First-principles data

SnCd2Se4 (I-4) / PBEsol, with HSE06's band energies / acoustic phonons' share of the holes' resistance, to the nearest 5%: 5 % / momentum relaxation time of holes: 27 fs / hole mobility along c, where the crystal is tetragonal, trigonal or hexagonal: 49 cm²/(V s) / hole mobility from full matrix elements, along the best axis: 76 cm²/(V s) / size of the Seebeck coefficient with 10¹⁸ holes per cm³, by that model: 420 μV/K / holes' density-of-states mass on HSE06's bands: 0.56 mₑ
Mg2C3 (C2/m) / PBEsol, with HSE06's band energies / acoustic phonons' share of the holes' resistance, to the nearest 5%: 25 % / momentum relaxation time of holes: 19 fs / hole mobility from full matrix elements, along the best axis: 63 cm²/(V s) / size of the Seebeck coefficient with 10¹⁸ holes per cm³, by that model: 520 μV/K / holes' density-of-states mass on HSE06's bands: 2.19 mₑ / weighted hole mobility, the mobility times the density-of-states mass to the power 3/2: 94 cm²/(V s)
Ag3Cs3P2 (R-3m) / PBEsol, with HSE06's band energies / acoustic phonons' share of the holes' resistance, to the nearest 5%: 5 % / momentum relaxation time of holes: 4 fs / hole mobility along c, where the crystal is tetragonal, trigonal or hexagonal: 6 cm²/(V s) / hole mobility from full matrix elements, along the best axis: 6 cm²/(V s) / size of the Seebeck coefficient with 10¹⁸ holes per cm³, by that model: 610 μV/K / holes' density-of-states mass on HSE06's bands: 3.97 mₑ
1T-HfS2 (P-3m1) / PBEsol, with HSE06's band energies / acoustic phonons' share of the holes' resistance, to the nearest 5%: 15 % / momentum relaxation time of holes: 13 fs / hole mobility along c, where the crystal is tetragonal, trigonal or hexagonal: 76 cm²/(V s) / hole mobility from full matrix elements, along the best axis: 76 cm²/(V s) / size of the Seebeck coefficient with 10¹⁸ holes per cm³, by that model: 480 μV/K / holes' density-of-states mass on HSE06's bands: 1.32 mₑ
SnZn2S4 (I-4), carriers: holes / PBEsol, with HSE06's band energies / acoustic phonons' share of the holes' resistance, to the nearest 5%: 5 % / holes' density-of-states mass on HSE06's bands: 1.27 mₑ
SiSe2 (P42/nmc) / PBEsol, with HSE06's band energies / acoustic phonons' share of the holes' resistance, to the nearest 5%: 5 % / momentum relaxation time of holes: 9 fs / hole mobility along c, where the crystal is tetragonal, trigonal or hexagonal: 0.0 cm²/(V s) / hole mobility from full matrix elements, along the best axis: 28 cm²/(V s) / size of the Seebeck coefficient with 10¹⁸ holes per cm³, by that model: 620 μV/K / holes' density-of-states mass on HSE06's bands: 4.90 mₑ
ordered Mg0.5Cd0.5SnP2 (I-4) / PBEsol, with HSE06's band energies / acoustic phonons' share of the holes' resistance, to the nearest 5%: 15 % / momentum relaxation time of holes: 54 fs / hole mobility along c, where the crystal is tetragonal, trigonal or hexagonal: 190 cm²/(V s) / hole mobility from full matrix elements, along the best axis: 190 cm²/(V s) / size of the Seebeck coefficient with 10¹⁸ holes per cm³, by that model: 430 μV/K / holes' density-of-states mass on HSE06's bands: 0.67 mₑ
tetragonal BaO2, carriers: holes / PBEsol, with HSE06's band energies / acoustic phonons' share of the holes' resistance, to the nearest 5%: 15 % / holes' density-of-states mass on HSE06's bands: 4.39 mₑ
ErCs3Te3 (C2/m) / PBEsol, with HSE06's band energies / acoustic phonons' share of the holes' resistance, to the nearest 5%: 0.00 % / momentum relaxation time of holes: 3 fs / hole mobility from full matrix elements, along the best axis: 2 cm²/(V s) / size of the Seebeck coefficient with 10¹⁸ holes per cm³, by that model: 570 μV/K / holes' density-of-states mass on HSE06's bands: 2.49 mₑ / weighted hole mobility, the mobility times the density-of-states mass to the power 3/2: 7 cm²/(V s)
MgBeTe2 (I-42d) / PBEsol, with HSE06's band energies / acoustic phonons' share of the holes' resistance, to the nearest 5%: 5 % / momentum relaxation time of holes: 38 fs / hole mobility along c, where the crystal is tetragonal, trigonal or hexagonal: 120 cm²/(V s) / hole mobility from full matrix elements, along the best axis: 120 cm²/(V s) / size of the Seebeck coefficient with 10¹⁸ holes per cm³, by that model: 420 μV/K / holes' density-of-states mass on HSE06's bands: 0.67 mₑ
Sn3BaO4 (P-62c), carriers: holes / PBEsol, with HSE06's band energies / acoustic phonons' share of the holes' resistance, to the nearest 5%: 5 % / holes' density-of-states mass on HSE06's bands: 1.72 mₑ